Simulation summary

At the DFT-r2SCAN level, Ag5Ba2S6Y (space group C2/m) (at T = 300 K) shows a lattice thermal conductivity within one 100 nm grain (a) of 0.48 W/(m K), a lattice thermal conductivity within one 100 nm grain (b) of 0.74 W/(m K) and a lattice thermal conductivity within one 100 nm grain (c) of 0.45 W/(m K). At the DFT-r2SCAN level, orthorhombic-I HfO2 (space group Pbca) shows a Frohlich binding (hole) of 334 meV and a Frohlich binding (electron) of 195 meV. According to r²SCAN+rVV10, CuP4Se4I (space group Cmce) has a vibrational free energy (50 K) of 36 meV/atom, a vibrational free energy (100 K) of 31 meV/atom, a vibrational free energy (200 K) of 10 meV/atom, a vibrational free energy (298 K) of -21 meV/atom, a vibrational free energy (600 K) of -156 meV/atom and a vibrational free energy (1000 K) of -395 meV/atom. According to DFT-r2SCAN, TaVO5 (space group P21/c) has an isochoric specific heat at 298 K of 0.414 J/(g K). According to PBEsol + SOC, CaAu2 (space group Imma) has a phonon energy below which half of the resistivity at 77 K lies of 5.4 meV. At the DFT-r2SCAN level, Sn (space group Fm-3m) shows a formation energy of 0.2 eV per atom. Measurements on Sn (grey, Fd-3m) find a formation enthalpy of -2.1 kJ/mol (298 K). According to DFT-r2SCAN, CaMgSn (space group P4/nmm) (at T = 300 K) has a median free path (heat carriers) of 25 nm, a median speed (heat carriers) of 2.3 km/s and a median lifetime (heat carriers) of 12 ps. At the DFT-r2SCAN level, Ag2CaGeS4 (space group I222) shows a powder d of 5.04 pm/V, a largest d with pump and harmonic polarised alike of 6.89 pm/V and a Miller ratio of 0.034 pm/V.